At the PBE+D3(BJ) level, CuSe (space group F-43m) shows an energy of formation of -0.05 eV/atom. Experiment gives CuSe (P63/mmc) a formation enthalpy of -39.5 kJ/mol, or -0.205 eV/atom (298 K).
According to LDA, MnPdPtNi (space group Pmmm) (external pressure of 16 GPa) has a density of states at the Fermi level of 1.040 states/eV per atom, a mean Fermi velocity of 2.935 10⁵ m/s, a spin polarisation near the Fermi level of 13.04 % and a largest spin moment on one atom of 3.297 μB.
At the MACE-MPA-0 (machine-learned potential) level, ordered Al0.5InGa0.5NAs (space group P2) (+1.6% axial strain in the [010] direction) shows an energy relative to the unstrained cell of 0.853 meV/atom and a uniaxial stress, positive in tension of 0.913 GPa.
At the PBEsol level, a two-dimensional structure of NiO2 (biaxially strained in plane by +3%) shows a mean distance to the nearest neighbour of 1.884 Å, a height between the outermost atoms of 1.795 Å, a shortest distance from Ni to its first shell of neighbours of 1.884 Å and a longest distance from Ni to its first shell of neighbours of 1.884 Å.
According to PBE, NbWTi2Se8 (space group P3m1) (external pressure of 6 GPa) has a density of states within about 0.4 eV of the Fermi level of 0.423 states/eV per atom.
At the CHGNet 0.3.0 (machine-learned potential) level, Gd2SiMoO8 (space group I-4) (-0.75% (001) biaxial strain) shows a volume of 12.3 Å³/atom.
According to PBEsol, TiHfCN (space group P4/mmm) has an elastic constant C13 of 110.5 GPa, an elastic constant C33 of 555.0 GPa and an elastic constant C44 of 170.7 GPa.
At the PBEsol level, a sheet of CrTaSe4 (-0.8% uniaxial strain along a shortest lattice vector) shows a work function of 5.03 eV.
According to PBE, CoFe (space group P-6m2) (remark: doubtful) has a lattice constant a of 2.455 Å, a lattice constant c of 3.916 Å, a density of 9.322 g/cm³ and a mean distance to the nearest neighbour of 2.417 Å. In experiments on CoFe (phase not stated), the density is 8031 kg/m³.
At the PBE level, LaLuAl2O6 (space group Pmma) (ordering with Pmma symmetry, 67% of pairs unlike) shows a mean electron mass of 0.83 m_e.
According to rVV10, ordered W0.25Mo0.75Te2 (space group P-6m2) (+1% axial strain in the [1-100] direction) has a hole mass (harmonic mean over directions) of 1.529 m_e, an energy relative to the unstrained cell of 0.856 meV/atom and a uniaxial stress, positive in tension of 1.024 GPa.
According to SevenNet-0 (machine-learned potential), CrMoCN (space group R3m) has a volume of 9.8 Å³/atom.